Crystal & Symmetry & Case & lab value & Theory & Result \\
\hline
Ba₂Te₂SeS & P1 & -2.4% (001) biaxial strain & - & PET-OMat-S (machine-learned potential) & lowest optical phonon frequency at Γ (imaginary shown as negative) 30.54 cm-1 \\
LiNa₂BiCl₆ (lithium sodium bismuth chloride) & R3 & - & - & SevenNet-0+D3(BJ) (machine-learned potential) & lowest optical phonon frequency at Γ (imaginary shown as negative) 66.55 cm-1 \\
ZnSiO₃ & R32 & - & - & rigid-ion Morse (force field) & lowest optical phonon frequency at Γ (imaginary shown as negative) 146.0 cm-1 \\
Ca₃W₂As₆ (calcium tungsten arsenide) & I4/mmm & - & - & GGA-PBEsol & lowest optical phonon frequency at Γ (imaginary shown as negative) -123.9 cm-1 \\
RbKMgH₄ (rubidium potassium magnesium hydride) & I4mm & - & - & r2SCAN meta-GGA & lowest optical phonon frequency at Γ (imaginary shown as negative) 95.14 cm-1; mean high-frequency relative permittivity 3.004; static refractive index n(0) averaged over directions 1.733; double refraction (ne − no) -0.032 \\
V-W-Rh-Ni compound VWRhNi & Pmmm & - & - & GGA-PBEsol & lowest optical phonon frequency at Γ (imaginary shown as negative) 140.2 cm-1 \\
Nb & Fddd & +0.75% biaxial strain in the (010) plane & - & GGA-PBEsol & lowest optical phonon frequency at Γ (imaginary shown as negative) 42.96 cm-1 \\
hcp Au & P63/mmc & - & - & HSE06 hybrid DFT & lowest optical phonon frequency at Γ (imaginary shown as negative) 47.26 cm-1 \\
MoNi2Al & P4/mmm & +4.5% shear strain between [110] and [001] & - & HSE06 hybrid DFT & lowest optical phonon frequency at Γ (imaginary shown as negative) 149.8 cm-1 \\
K₂InH₅ (potassium indium hydride) & P4/mmm & - & - & r2SCAN meta-GGA & lowest optical phonon frequency at Γ (imaginary shown as negative) 71.45 cm-1; mean high-frequency relative permittivity 3.159; static refractive index n(0) averaged over directions 1.777 \\
Y₂Se₂Te & P3̄m1 & - & - & GGA-PBEsol & lowest optical phonon frequency at Γ (imaginary shown as negative) 76.89 cm-1; mean high-frequency relative permittivity 9.217; static refractive index n(0) averaged over directions 3.036 \\
ZnSe (zinc selenide) & P4₂/mnm & - & ZnSe (F-43m): electronic permittivity = 5.7, refractive index = 2.66 (at 588 nm) & GGA-PBEsol & lowest optical phonon frequency at Γ (imaginary shown as negative) 19.45 cm-1; mean high-frequency relative permittivity 6.909; static refractive index n(0) averaged over directions 2.628; double refraction (ne − no) 0.008 \\
LaZrSbO₆ & P312 & - & - & MACE-MPA-0 (machine-learned potential) & lowest optical phonon frequency at Γ (imaginary shown as negative) 92.95 cm-1 \\
LaHgSbO & P4/nmm & - & - & GGA-PBEsol & lowest optical phonon frequency at Γ (imaginary shown as negative) 38.93 cm-1 \\
In₃Al₄P₇ (indium aluminum phosphide) & R3m & - & - & r2SCAN meta-GGA & lowest optical phonon frequency at Γ (imaginary shown as negative) 39.00 cm-1; isotropic average of the lattice thermal conductivity tensor at room temperature 32.90 W/mK; lattice thermal conductivity κ⊥ (normal to c) at room temperature 40.29 W/mK; κph ∥ c at room temperature 18.13 W/mK; average κL at room temperature (isotopically pure) 33.01 W/mK \\
GaAl3BAs5 & R3m & - & - & r2SCAN meta-GGA & lowest optical phonon frequency at Γ (imaginary shown as negative) 50.70 cm-1 \\